First-principles data

At the HSE06 level, C on Ga's site in beta-Ga2O3 (C2/m) (on the 4i site with 4 O neighbours at a mean 1.85 Å) shows a distance from the C atom to its nearest neighbour, O (charge +1) of 1.27 Å and a displacement of the C atom from the lattice site (charge +1) of 0.55 Å.
According to r2SCAN-D4//ωB97X-D3(BJ), gaseous BeF (name: beryllium monofluoride) (remark: not checked against measurements) has a vertical ionization energy of 9.20 eV, an adiabatic ionization energy of 9.16 eV, a vertical electron affinity of 0.85 eV, an adiabatic electron affinity of 0.88 eV and an anion vertical detachment energy of 0.91 eV.
According to rev-vdW-DF2 on r2SCAN+rVV10 geometries, one Cd atom on free-standing monolayer graphene with three missing atoms forming a trivacancy (remark: not checked against measurements; a trap on the path costs more to leave; leaving the opening costs more) has a barrier to pass through the sheet from where it lands of 0.19 eV.
According to ωB97M-V//ωB97X-D3(BJ), removal of a neutral OH fragment from AlF(OH)⁺ in vacuum to leave AlF⁺ (remark: not checked against measurements) has a dissociation energy at 0 K of 5.01 eV.
At the PBEsol level, sphalerite-type AlN with Ca and Ge occupying 8.33% and 8.33% of the cation sublattice, respectively (σ = 0, single SQS configuration, Al40Ca4Ge4N48) (remark: not checked against measurements) shows a lattice constant a of 4.449 Å.
At the RPBE level, AuAl2 (Fm-3m, #225) (fluorite structure, (001)[100] shear, other stress components relaxed) (remark: the structure may change to another form before the highest stress) shows a true shear stress (at 14.9% shear strain) of 3.84 GPa, a true shear stress (at 15.8% shear strain) of 3.89 GPa, a true shear stress (at 17.5% shear strain) of 4.09 GPa, a true shear stress (at 18.4% shear strain) of 4.08 GPa, a true shear stress (at 19.2% shear strain) of 3.94 GPa and a true shear stress (at 21% shear strain) of 3.62 GPa.
At the HSE06 level, monoclinic (P21/c) HfO2 with Ga on 12.5% of the cation sites and Nb on 12.5% of the cation sites (stress-free, one quasi-random Hf24Ga4Nb4O64 cell) (remark: not checked against measurements) shows a shortest edge of the pseudocubic cell of 5.077 Å, a middle edge of the pseudocubic cell of 5.090 Å and a longest edge of the pseudocubic cell of 5.309 Å.
According to r2SCAN + Boltzmann transport with electron-phonon scattering, Zr3O (P6322) (remark: this method missed its lab check) has a phonon-limited resistivity at 295 K (along a) of 182 μΩ cm, a phonon-limited resistivity at 295 K (along c) of 67.4 μΩ cm, a phonon-limited resistivity at 295 K (from the conductivity's mean over directions) of 116 μΩ cm and an electron mean free path at 295 K, as ρλ over the phonon-limited resistivity of 1.92 nm.
At the rev-vdW-DF2//r2SCAN+rVV10 level, the reaction [C4H10O2Si]H* + MoCl5 → [C4H10O2Si]MoCl4* + HCl at a full inhibitor layer of butyltrihydroxysilane (bound by Si(nBu)(OH)3 + H* → SiC4H11O2* + H2O; 2.8 per nm²), less one molecule per cell, on non-crystalline SiO2 with 4.1 surface OH groups per square nanometer (1.45 nm² of surface per supercell) (remark: not checked against measurements; one patch of a glass that a learned potential made; the separated products may be too high; the slab has a lower form) shows a reaction energy (from the separated reactants to the separated products) of -0.23 eV.
According to PBE0-D3(BJ)/SMD//B3LYP-D4, the aqueous cleavage of the Si-N bond of Si(OH)3-N(CH3)2 (a cluster model of SiCN) by H3PO4 (3 further explicit waters, etchant at 1 mol/L, associative path) (remark: this method missed its lab check; ωB97M-V's Si-N barriers are far below those from measured etch rates) has a Gibbs energy barrier at 25 °C (largest rise from the reactants or any minimum reached first) of 26.5 kJ/mol and a log10 of the Eyring rate per bond in s⁻¹ (25 °C, 1 mol/L of etchant) of 8.2.
According to ωB97X-D3(BJ), the gas-phase oxidative addition Mo(CO)5 + SiH2Cl2 → MoH(SiHCl2)(CO)5 (remark: the bond is only partly broken in the product) has a Hirshfeld charge on the Mo in the product of 0.17 e.
At the r2SCAN+rVV10 level, B2H6/Si(100)-(2×1)-Cl (one Cl bonded to each dimer atom) (0.85 intact molecules per nm²) shows a deformation energy of the surface of 0.00 eV, a deformation energy of the adsorbate of 0.00 eV, an interaction energy of the deformed adsorbate and surface of -0.19 eV and a nonlocal dispersion term of the adsorption energy of -0.12 eV.
At the HSE06 on r2SCAN geometries level, an O vacancy (charge +1; the missing O was bonded to 3 In; nearest metals In at 1.5 Å, In at 1.9 Å, In at 3.4 Å, Zn at 3.5 Å and In at 3.5 Å) in a-InZnO (In:Zn = 2:1) (remark: not checked against measurements; a learned potential made the glass; it may ionize in a larger cell; this form is never the stable one in HSE06) shows a standard deviation of the whole ESR pattern from In, Ga and H hyperfine splittings of 271.4 mT, a standard deviation of the whole ESR pattern from In, Ga and H hyperfine splittings (without the nucleus that adds most) of 99.8 mT and a participation ratio of the spin (as a share of a cell of about 170 atoms) of 0.052.
At the r2SCAN-D4//ωB97X-D3(BJ) level, the gas-phase dissociative ionization e⁻ + Co(CO)2(NO)(CNMe) → Co(CO)2(NO)⁺ + CNMe + 2 e⁻ (CNMe: methyl isocyanide) (remark: not checked against measurements) shows a thermochemical threshold energy at 0 K of 10.10 eV.
At the r2SCAN + Landauer transport level, silicon substituted for nickel at the (011) twin boundary in MnP-structured NiSi (solute coverage 1.51 atoms/nm²) (remark: this method missed its lab check on pure metals' clean boundaries; may not be converged) shows a specific resistance added to the clean boundary's of -0.020 fΩ m², a specific resistance of 1.82 fΩ m², a mean electron reflection probability of 50.6 % and a Landauer conductance per area of 0.2782 ×10¹⁵ S/m².
According to ωB97X-D3(BJ), gaseous Zr(CH2tBu)Cl3 (name: trichloro(neopentyl)zirconium) has a Zr-C distance (center to ligand) of 2.170 Å, a Zr-Cl distance (center to ligand) of 2.333 Å, a smallest C-Zr-Cl angle of 103 degrees, a largest C-Zr-Cl angle of 110 degrees, a smallest Cl-Zr-Cl angle of 111 degrees and a largest Cl-Zr-Cl angle of 114 degrees.
At the r2SCAN ΔSCF level, As on O's site in wurtzite ZnO (P63mc) (charge -1, atom: As with 4 Zn at 2.28 to 2.29 Å, part of the defect) (remark: such values missed their lab check) shows a core-level As 3d binding-energy shift (relative to As on Zn's site at charge +3) of -7.70 eV, an initial-state part of the As 3d shift (relative to As on Zn's site at charge +3) of -7.29 eV and a final-state (screening) part of the As 3d shift (relative to As on Zn's site at charge +3) of -0.41 eV.
According to ωB97M-V//ωB97X-D3(BJ), the gas-phase dissociative ionization e⁻ + GaFI2 → GaI2 + F⁺ + 2 e⁻ (remark: not checked against measurements) has a thermochemical threshold energy at 0 K of 22.45 eV.
According to r2SCAN+rVV10, wurtzite AlN with Sc on 50% of the cation sites (stress-free, one quasi-random Al24Sc24N48 cell, lowest unconstrained path found for polarization reversal in 48 formula units) (remark: the saddle is unconfirmed) has a volume per cation site (at the transition state) of 23.13 Å³, a c/a ratio (at the transition state) of 1.267 and a calculated band gap (at the transition state) of 1.5 eV.
At the LAK on r2SCAN geometries level, an O atom (bonded to 2 In and 2 Zn; 3.09 Å from the defect) at interstitial H (charge -1; as H on metal; nearest metals Zn at 1.7 Å, Zn at 1.8 Å, In at 2.2 Å, Zn at 3.3 Å and Zn at 3.3 Å) in a-InZnO (In:Zn = 1:1) (remark: such values missed their lab check; a learned potential made the glass; usually not the lowest form at this charge; includes a lasting rearrangement of the glass) shows a quadrupole coupling C_Q of ¹⁷O of 3.12 MHz.
At the LAK on r2SCAN geometries level, an O atom (neighbours Ga at 1.83 Å (which has 4 O), Ga at 1.86 Å (3 O), In at 2.15 Å (6 O); 2.68 Å from the defect) at an O vacancy (charge +1; the missing O was bonded to 3 Ga; nearest metals Ga at 1.8 Å, Ga at 2.2 Å, Ga at 2.2 Å, Ga at 2.7 Å and Ga at 3.4 Å) in a-InGaO (In:Ga = 1:5) (remark: not checked against measurements; a learned potential made the glass; this form is never the stable one in HSE06) shows an isotropic ¹⁷O hyperfine coupling of -74.5 MHz, a principal ¹⁷O hyperfine value (smallest in size) of -63.5 MHz, a principal ¹⁷O hyperfine value (middle in size) of -64.1 MHz and a principal ¹⁷O hyperfine value (largest in size) of -96.0 MHz.
At the r2SCAN+rVV10 level, the (10-10)-plane 180° domain wall of wz-CuBr (IDB*-type zigzag inversion domain boundary) (remark: this method missed its lab check) shows an expansion across the wall of -22 pm.
At the CCSD(T)//ωB97X-D3(BJ) level, the gas-phase dissociative electron attachment e⁻ + SiMe2F → SiMeF⁻ + CH3 (remark: not checked against measurements) shows a thermochemical threshold energy at 0 K of 1.94 eV.
At the r2SCAN level, diffusion of the interstitial O along the Σ9 (221)[1-10] symmetric tilt grain boundary in CsCl-type NiAl (remark: not checked against measurements) shows a segregation energy from the same defect in bulk NiAl (negative if bound) of -2.00 eV.
According to PBE0-D3(BJ), the gas-phase reaction Ge(OEt)4 + H2O → Ge(OH)(OEt)3 + EtOH (remark: not checked against measurements) has a reaction enthalpy at 298 K of 4.4 kJ/mol and a reaction entropy at 298 K and 1 bar of 47 J/(mol K).
According to ωB97M(2)//PBE0-D3(BJ), the gas-phase reaction SiH3Cl + NH3 → SiH3(NH2) + HCl (remark: not checked against measurements; the barrier from the reactants' complex may be much higher) has an activation enthalpy at 298 K (one step, from separated reactants) of 58.4 kJ/mol.
According to ωB97X-D3(BJ), gaseous AlH3(NH3) (name: amminetrihydridoaluminium) has a Al-H distance (center to ligand) of 1.601 Å, a Al-N distance of 2.065 Å, a H-Al-H angle of 117 degrees and a H-Al-N angle of 99 degrees.
According to rev-vdW-DF2, the CH2CH adsorbate on a Sc/Si-terminated ScSi(010) slab (bulk axes c < a < b) (remark: this method missed its lab check) has a formation energy (against CH4(g) and H2(g)) of 1.93 eV.
According to r2SCAN+rVV10, the reaction Si-O + HCl → Si-Cl + H-O of one molecule with one Si-O bond in amorphous Si42C10O64 cell representing H-free SiOC with 9 at.% C (one bond chosen for a low TS, 1.65 Å long, coordination 3 O + 1 C at the attacked Si and 2 Si at the leaving O, angle at that O 92°) (remark: the glass is a bond-switching model; the highest of 2 saddles) has a calculated gap of the cell at Γ (at the transition state) of 4.99 eV.
According to r2SCAN on HSE06 geometries, Ga_{i} in α-GaN (charge +2, spin 1/2, about C3v symmetry, nucleus: N with 5 Ga at 1.95 to 2.23 Å, 1.95 Å from the atom with the most spin, mean of 3 alike) has a quadrupole coupling eQVzz/h of ¹⁴N of 0.71 MHz and a net spin on the atom (in its Voronoi cell) of 0.070 electrons.
According to r2SCAN + Landauer transport, the Ti-doped (11-24)[1-100] symmetric tilt grain boundary in hcp Ru (on Ru sites, solute coverage 1.55 atoms/nm²) (remark: this method missed its lab check on pure metals' clean boundaries; may not be converged) has a specific resistance added to the clean boundary's of -0.019 fΩ m², a specific resistance of 0.723 fΩ m², a mean electron reflection probability of 56.1 % and a Landauer conductance per area of 0.7752 ×10¹⁵ S/m².
According to HSE06, Ti3B4 (Immm, #71) (remark: not checked against measurements) has a ballistic conductance per area (across the (001) plane) of 0.363 ×10¹⁵ S/m², a ballistic conductance per area (across the (100) plane) of 0.701 ×10¹⁵ S/m², a ballistic conductance per area (across the (010) plane) of 0.398 ×10¹⁵ S/m², a ballistic conductance per area (across the (110) plane) of 0.591 ×10¹⁵ S/m², a ballistic conductance per area (across the (101) plane) of 0.690 ×10¹⁵ S/m² and a ballistic conductance per area (across the (011) plane) of 0.400 ×10¹⁵ S/m².